DFT results

Ga4BP5 (R3m), at 9 GPa by GFN1-xTB (tight binding) → volume 19 Å³ per atom